{"compound": "tetragonal In₅P₄Sb", "space_group": "I4̄", "method": "PBEsol", "electron band mass [m_0]": 0.03}
{"compound": "rhombohedral LiAlSe₂ (lithium aluminum selenide)", "space_group": "R3̄m", "method": "BEEF-vdW", "electron band mass [m_0]": 0.42}
{"compound": "monoclinic NbYS₄", "space_group": "P2/c", "method": "OFR2", "electron band mass [m_0]": 1.21}
{"compound": "monoclinic Al₂Si₂O₇", "space_group": "C2/m", "method": "PBEsol", "electron band mass [m_0]": 0.41}
{"compound": "orthorhombic MoYN₃", "space_group": "Ama2", "method": "r²SCAN", "remark": "doubtful", "electron band mass [m_0]": 0.69}
{"compound": "hexagonal CuRbSe", "space_group": "P6̄m2", "method": "r²SCAN", "electron band mass [m_0]": 0.12}
{"compound": "Ga4Ge4TeS3", "space_group": "Pm", "method": "r²SCAN+rVV10", "electron band mass [m_0]": 0.16}
{"compound": "triclinic Bi₃SbNb₄O₁₆", "space_group": "P1", "method": "PBEsol", "remark": "doubtful: the cell isn't fully relaxed", "electron band mass [m_0]": 1.03}
{"compound": "RbNaI2O6", "space_group": "Pm", "method": "PBEsol", "electron band mass [m_0]": 0.41}
{"compound": "orthorhombic PbHfGe₂O₈", "space_group": "Pmmm", "method": "r²SCAN", "electron band mass [m_0]": 0.23}
{"compound": "rhombohedral GeSi₆C₇", "space_group": "R3m", "method": "GFN1-xTB (tight binding)", "electron band mass [m_0]": 0.52}
{"compound": "orthorhombic Ta₂AlLaO₈", "space_group": "Imm2", "method": "r²SCAN", "electron band mass [m_0]": 1.27}
{"compound": "trigonal Sc₂H₂ClBr₃", "space_group": "P3m1", "method": "rVV10", "electron band mass [m_0]": 1.89}
{"compound": "tetragonal Ca₂Na₂PAs", "space_group": "P4mm", "method": "vdW-DF3-opt1", "electron band mass [m_0]": 0.23}
{"compound": "trigonal AlSbSiS", "space_group": "P3m1", "method": "rev-vdW-DF2", "remark": "doubtful", "electron band mass [m_0]": 0.22}
{"compound": "rhombohedral TlPF₆ (thallium hexafluorophosphate)", "space_group": "R3̄", "method": "r²SCAN", "electron band mass [m_0]": 0.73}